Calculations on ullmannite-type PdSbS with DFT (r2SCAN) yield a bulk modulus of 95 GPa.
Calculations on Na2Ni3O5 (P-1) (temperature: 300, mass of: Na, mass: 92.0) with Boltzmann equation in r²SCAN+U, with Na's mass set to 92 (remark: without scattering by spins) yield a lattice thermal conductivity along b at 300 K by the Boltzmann equation in r2SCAN+U, with one element's mass changed of 6.97 W/(m K) and a lattice thermal conductivity along c at 300 K by the Boltzmann equation in r2SCAN+U, with one element's mass changed of 6.16 W/(m K).